Simulation summary

| Crystal | Space group | Functional | Result |
|---|---|---|---|
| Au1 Ca1 Sb1 Sr1 | F4̄3m | r2SCAN+rVV10 | elastic modulus c11 98.0 GPa; elastic modulus c12 21.1 GPa; elastic modulus c44 18.1 GPa |
| C2 Co1 Pa2 | I4/mmm | r2SCAN | reflectance at 450 nm 48 %; reflectance at 550 nm 50 %; reflectance at 633 nm 48 %; reflectance at 650 nm 48 % |
| Y3RuAg2 | P4/mmm | r2SCAN | volume per atom 22.3 Å³ per atom |
| Na3 Np1 O6 | P2₁/c | r2SCAN shifted to the HSE06 gap | computed absorption onset energy minus bandgap 0.12 eV; direct absorption edge (α = 10 μm⁻¹) 3.51 eV; α_dir(589 nm) 0.00 per μm; ideal solar cell efficiency for a 0.5 μm thick absorber with direct absorption only 7.8 % |
| V6CrGe | Amm2 | r2SCAN | reflectance trough wavelength 430 nm; reflectance at the dip 53 % |
| Ca1 Pt2 Sc1 | P4/mmm | r2SCAN | mean Bader atomic volume of calcium 12.9 Å3; mean Bader atomic volume of scandium 9.9 Å3; mean Bader atomic volume of platinum 27.2 Å3 |
| Ni1 Si1 Zn1 | P4/nmm | r2SCAN | shear modulus 47.8 GPa; modulus of elasticity 128 GPa; Poisson ratio 0.34; mass density 6.39 g/cc; bulk modulus of elasticity 125 GPa; universal elastic anisotropy index 0.45 |
| F3 Na3 O3 Te1 | R3 | r2SCAN | formation enthalpy -2.10 eV atom⁻¹ |